Crystal & System & Theory & Remark & Reaction energy of ligand uptake [eV] \\
\hline
(01$\bar{1}$2) surface of α-AlF$_3$ at its hexacoordinate site & reaction AlBr2* + F* + SiBr4(g) → AlBr3* + SiFBr3(g) at a top Al atom (originally bonded to 6 F), 1.92 nm² supercell & RPBE//r²SCAN+rVV10 & not checked against measurements; a state may be metastable & 1.06 \\
InF$_3$(01$\bar{1}$2) surface & reaction In(OH)2* + F* + H2O(g) → In(OH)3* + HF(g) at a top In atom (originally bonded to 6 F), 1.17 nm² supercell & rev-vdW-DF2//r²SCAN+rVV10 & not checked against measurements & 0.05 \\
CaF2(111) & reaction CaI* + F* + SiI4(g) → CaI2* + SiFI3(g) at a top Ca atom (originally bonded to 7 F), 1.52 nm² cell & HSE06-D3(BJ)//r²SCAN+rVV10 & not checked against measurements; a state may be metastable & -0.65 \\
a-ZrF$_4$ & reaction ZrH* + F* + SiH4(g) → ZrH2* + SiH3F(g) at a top Zr atom (originally bonded to 6 F), 1.39 nm² supercell & RPBE//r²SCAN+rVV10 & not checked against measurements; one site of one small amorphous model & 1.38 \\